Computed values

formula & symmetry & case & functional & remark & result \\
\hline
am-InGaZnO$_{4}$ & - & In atom (neighbours O at 2.15, 2.18, 2.18, 2.26 and 2.30 Å; H at 1.89 Å; nearest metal Ga at 3.02 Å; 1.89 Å from the defect) at interstitial H (charge -1; as H on metal; nearest metals In at 1.9 Å, In at 1.9 Å, Ga at 2.8 Å, Ga at 2.8 Å and Zn at 3.2 Å) & r²SCAN ΔSCF & not checked against measurements; a learned potential made the glass; usually not the lowest form at this charge; includes a lasting rearrangement of the glass; without the cell's charged background, about 0.2 eV higher per unit of positive charge & In 3d binding energy relative to the average for indium in the defect-free film 0.07 eV \\
amorphous indium gallium zinc oxide with an atomic ratio of In:Ga:Zn = 4:2:3 & - & In atom (with a share of the trapped electrons; neighbours O at 2.16, 2.18, 2.25 and 2.38 Å; nearest metal Zn at 2.70 Å; 5.1 Å from the defect) at interstitial H (charge -1; as a hydroxyl; nearest metals In at 2.4 Å, In at 2.5 Å, Ga at 2.9 Å, Ga at 2.9 Å and In at 3.1 Å) & HSE06 ΔSCF on r²SCAN geometries & not checked against measurements; a learned potential made the glass; it may ionize in a larger cell; metals trap two of the electrons, and in HSE06 such forms are almost never as stable as charge +1; includes a lasting rearrangement of the glass; without the cell's charged background, about 0.2 eV higher per unit of positive charge & In 3d binding energy relative to the average for indium in the defect-free film -0.94 eV \\
amorphous In-Ga oxide (In:Ga = 3:1) & - & In atom (with a share of the trapped electrons; neighbours O at 2.12, 2.13, 2.27, 2.48 and 2.52 Å; nearest metal In at 2.98 Å; 3.8 Å from the defect) at interstitial H (charge -1; as a hydroxyl; nearest metals In at 2.6 Å, In at 2.8 Å, In at 2.8 Å, In at 2.9 Å and Ga at 3.0 Å) & HSE06 ΔSCF on r²SCAN geometries & not checked against measurements; a learned potential made the glass; the structure isn't a minimum in HSE06; it may ionize in a larger cell; metals trap two of the electrons, and in HSE06 such forms are almost never as stable as charge +1; includes a lasting rearrangement of the glass; without the cell's charged background, about 0.2 eV higher per unit of positive charge & In 3d binding energy relative to the average for indium in the defect-free film -0.30 eV \\
amorphous indium gallium zinc oxide with an atomic ratio of In:Ga:Zn = 10:1:1 & - & In atom (with a share of the trapped electrons; neighbours O at 2.12, 2.14, 2.15, 2.21 and 2.25 Å; nearest metal Zn at 3.18 Å; 2.26 Å from the defect) at an O vacancy (charge 0; the missing O was bonded to 4 In; nearest metals In at 1.7 Å, In at 2.3 Å, In at 2.6 Å, In at 2.7 Å and Ga at 3.4 Å) & LAK ΔSCF on r²SCAN geometries & not checked against measurements; a learned potential made the glass; it may ionize in a larger cell & In 3d binding energy relative to the average for indium in the defect-free film -0.45 eV \\
amorphous indium gallium zinc oxide with an atomic ratio of In:Ga:Zn = 5:1:3 & - & In atom (neighbours O at 2.04, 2.11, 2.22 and 2.23 Å; H at 1.84 Å; nearest metal In at 3.14 Å; 1.84 Å from the defect) at an O vacancy holding one H (charge -1; as H on metal; the missing O was bonded to 2 In, 1 Ga and 1 Zn; nearest metals In at 1.8 Å, In at 1.9 Å, In at 2.7 Å, In at 3.3 Å and Ga at 3.6 Å) & r²SCAN ΔSCF & not checked against measurements; a learned potential made the glass; it may ionize in a larger cell; metals trap two of the electrons, and in HSE06 such forms are almost never as stable as charge +1; without the cell's charged background, about 0.2 eV higher per unit of positive charge & In 3d binding energy relative to the average for indium in the defect-free film -0.04 eV \\
amorphous indium gallium zinc oxide with an atomic ratio of In:Ga:Zn = 3:1:2 & - & In atom (with a share of the trapped electrons; neighbours O at 2.19, 2.20 and 2.21 Å; nearest metal Zn at 2.75 Å; 1.45 Å from the defect) at an O vacancy (charge 0; the missing O was bonded to 1 In, 1 Ga and 2 Zn; nearest metals In at 1.4 Å, Zn at 1.8 Å, Zn at 2.6 Å, Ga at 3.0 Å and Ga at 3.6 Å) & r²SCAN ΔSCF & not checked against measurements; a learned potential made the glass & In 3d binding energy relative to the average for indium in the defect-free film -0.22 eV \\
amorphous indium gallium zinc oxide with an atomic ratio of In:Ga:Zn = 1:1:2 & - & In atom (neighbours O at 2.06, 2.10, 2.28 and 2.33 Å; H at 1.72 Å; nearest metal Zn at 3.06 Å; 1.72 Å from the defect) at an O vacancy holding two H (charge +2; as one H on metal and a hydroxyl; the missing O was bonded to 2 In and 2 Zn; nearest metals In at 2.0 Å, Zn at 2.5 Å, In at 2.8 Å, Zn at 3.1 Å and Zn at 3.5 Å) & r²SCAN ΔSCF & not checked against measurements; a learned potential made the glass; without the cell's charged background, about 0.2 eV higher per unit of positive charge & In 3d binding energy relative to the average for indium in the defect-free film 0.24 eV \\
amorphous In-Zn oxide (In:Zn = 1:1) & - & In atom (with a share of the trapped electrons; neighbours O at 2.10, 2.20, 2.27 and 2.43 Å; nearest metal Zn at 2.65 Å; 2.84 Å from the defect) at interstitial H (charge -1; as a hydroxyl; nearest metals Zn at 2.3 Å, In at 2.5 Å, In at 2.6 Å, In at 2.8 Å and In at 2.8 Å) & HSE06 ΔSCF on r²SCAN geometries & not checked against measurements; a learned potential made the glass; metals trap two of the electrons, and in HSE06 such forms are almost never as stable as charge +1; includes a lasting rearrangement of the glass; without the cell's charged background, about 0.2 eV higher per unit of positive charge & In 3d binding energy relative to the average for indium in the defect-free film -0.33 eV \\
bixbyite In2O3 & Ia-3 & vacancy of O, charge 0, atom: In with 5 O at 2.12 to 2.24 Å, 2.1 Å from the defect & HSE06 ΔSCF on r²SCAN geometries & such values missed their lab check, which had only other elements; this charge is never the stable one in HSE06; less sure, as charge may have moved towards the hole & In 3d binding energy shift with respect to the corresponding site in the pristine bulk -0.42 eV; In 3d binding energy minus its site-averaged value in the defect-free lattice -0.41 eV \\
amorphous indium gallium zinc oxide with an atomic ratio of In:Ga:Zn = 1:3:2 & - & In atom (with a share of the trapped electrons; neighbours O at 2.08, 2.15, 2.25 and 2.36 Å; nearest metal In at 2.91 Å; 1.89 Å from the defect) at an O vacancy (charge 0; the missing O was bonded to 2 In, 1 Ga and 1 Zn; nearest metals In at 1.8 Å, In at 1.9 Å, Ga at 2.2 Å, Zn at 2.5 Å and Ga at 3.6 Å) & LAK ΔSCF on r²SCAN geometries & not checked against measurements; a learned potential made the glass & In 3d binding energy relative to the average for indium in the defect-free film -0.39 eV \\
amorphous In-Ga-Zn oxide (In:Ga:Zn = 2:1:1) & - & nearest metal to an H on metal at an O vacancy holding two H (charge 0) & r²SCAN ΔSCF & not checked against measurements; a learned potential made the glass; some sites include a lasting rearrangement of the glass & maximum ΔE$_{B}$(In 3d) over 5 In-occupied sites, referenced to the mean for In in the defect-free film 0.64 eV; intersite spread in the chemical shift of the In 3d photoelectron binding energy (1σ, restricted to the 5 sites where that atom is In) 0.21 eV \\
In-Zn-O in the amorphous phase (In:Zn at. ratio 1:5) & - & In atom (neighbours O at 2.07, 2.10, 2.12, 2.13 and 2.15 Å; nearest metal Zn at 3.04 Å), quenched sample no. 2, free of defects & r²SCAN ΔSCF & not checked against measurements; a learned potential made the glass & In 3d binding energy relative to the average for indium in the defect-free film -0.17 eV \\
amorphous indium gallium zinc oxide with an atomic ratio of In:Ga:Zn = 2:1:2 & - & In atom (with a share of the trapped electrons; neighbours O at 2.14, 2.15, 2.20 and 2.34 Å; nearest metal Ga at 2.69 Å; 1.87 Å from the defect) at an O vacancy holding one H (charge -1; as H on metal; the missing O was bonded to 1 In, 1 Ga and 2 Zn; nearest metals Ga at 1.5 Å, In at 1.9 Å, Zn at 2.2 Å, In at 3.0 Å and In at 3.6 Å) & HSE06 ΔSCF on r²SCAN geometries & not checked against measurements; a learned potential made the glass; metals trap two of the electrons, and in HSE06 such forms are almost never as stable as charge +1; without the cell's charged background, about 0.2 eV higher per unit of positive charge & In 3d binding energy relative to the average for indium in the defect-free film -0.23 eV \\
amorphous In-Zn oxide (In:Zn = 1:3) & - & In atom (with a share of the trapped electrons; neighbours O at 2.20, 2.21, 2.32 and 2.32 Å; nearest metal Zn at 2.87 Å; 1.9 Å from the defect) at an O vacancy (charge 0; the missing O was bonded to 1 In and 3 Zn; nearest metals Zn at 1.7 Å, In at 1.9 Å, Zn at 1.9 Å, Zn at 2.2 Å and Zn at 3.0 Å) & r²SCAN ΔSCF & not checked against measurements; a learned potential made the glass; it may ionize in a larger cell & In 3d binding energy relative to the average for indium in the defect-free film -0.46 eV \\
amorphous In-Ga oxide (In:Ga = 1:5) & - & In atom (with a share of the trapped electrons; neighbours O at 2.12, 2.17, 2.17 and 2.21 Å; nearest metal In at 2.84 Å; 3.59 Å from the defect) at interstitial H (charge -1; as a hydroxyl; nearest metals Ga at 2.6 Å, Ga at 2.6 Å, In at 2.8 Å, Ga at 3.1 Å and Ga at 3.1 Å) & HSE06 ΔSCF on r²SCAN geometries & not checked against measurements; a learned potential made the glass; metals trap two of the electrons, and in HSE06 such forms are almost never as stable as charge +1; without the cell's charged background, about 0.2 eV higher per unit of positive charge & In 3d binding energy relative to the average for indium in the defect-free film -0.66 eV \\
In-Ga-O in the amorphous phase (In:Ga at. ratio 1:1) & - & In atom (neighbours O at 2.08, 2.15, 2.16, 2.24, 2.25 and 2.31 Å; nearest metal In at 3.17 Å), quenched sample no. 3, free of defects & LAK ΔSCF on r²SCAN geometries & not checked against measurements; a learned potential made the glass & In 3d binding energy relative to the average for indium in the defect-free film -0.13 eV \\
amorphous indium gallium zinc oxide with an atomic ratio of In:Ga:Zn = 3:1:1 & - & In atom (neighbours O at 2.08, 2.20, 2.22, 2.25 and 2.46 Å; H at 1.79 Å; nearest metal Zn at 2.87 Å; 1.79 Å from the defect) at interstitial H (charge -1; as H on metal; nearest metals In at 1.8 Å, Zn at 1.9 Å, Ga at 2.7 Å, In at 2.9 Å and In at 3.3 Å) & HSE06 ΔSCF on r²SCAN geometries & not checked against measurements; a learned potential made the glass; usually not the lowest form at this charge; without the cell's charged background, about 0.2 eV higher per unit of positive charge & In 3d binding energy relative to the average for indium in the defect-free film -0.37 eV \\